crystal & method & remark & result \\
\hline
cubic cadmium sulfide (110)/OsAs$_2$(010) stack & r2SCAN+rVV10 & - & interfacial work of separation 0.618 J/m^2; shortest interfacial contact distance 2.22 Å; interface dipole (ID) 0.137 eV \\
P-3m1 Ni2In3(01-11) on P63/mmc Ru(10-10), fit 2 & r2SCAN+rVV10 & - & interfacial work of separation 3.32 J/m^2; shortest interfacial contact distance 2.33 Å; Φ(film) − Φ(substrate) -0.595 eV \\
hafnium tritelluride (001)/cubic tantalum nitride (100) stack & r2SCAN+rVV10 & - & interfacial work of separation 1.20 J/m^2; shortest interfacial contact distance 2.96 Å; Φ(film) − Φ(substrate) 1.94 eV \\
Pt$_3$Ge(112)/aluminum arsenide (110) stack & r2SCAN+rVV10 & this method failed a lab check: work of separation & interfacial work of separation 1.97 J/m^2 \\